[r2SCAN+rVV10] Pca2_1 HfO2 (101) slab in vacuum (4 cation layers), polarization along the c axis, (1×2) surface cell, 1 O²⁻ added to the positive side and 1 removed from the negative side per 73 Å² (remark: not checked against measurements; the bare film is only metastable; it may have no barrier to the lower form; only metastable): ΔE per added surface charge pair vs. the bare slab (ΔE < 0 is favorable) = -0.686 eV, change in ionization potential relative to the bare film (from the bulk VBM, averaged over both surfaces) = 0.54 eV
[HSE06 on r2SCAN+rVV10 geometries] a free-standing (101) film of 8 cation layers cut from polar orthorhombic (Pca21) ZrO2, polar axis c, with 1 × (OH⁻ added on the positive face and H⁺ added on the negative face) per 37 Å² cell (remark: not checked against measurements; the bare film is only metastable): reaction energy ΔE per +/− charge pair deposited on the surfaces of the adsorbate-free slab, with H2O as reactant (negative if downhill) = -2.890 eV
[PBEsol on r2SCAN+rVV10 geometries] freestanding (100)-oriented tetragonal Hf0.5Zr0.5O2 (P42/nmc) thin film with a thickness of 8 cation layers, Miller indices referred to a 3.6 × 3.6 × 5.2 Å cell, alternating Hf and Zr planes, 5 H2O adsorbed per 37 Å² cell on each surface (remark: the same calculation in r2SCAN+rVV10 missed its lab check; the bare film is only metastable; it may have no barrier to the lower form; only metastable): mean H2O uptake energy per molecule, relative to the adsorbate-free film (negative if downhill) = -1.141 eV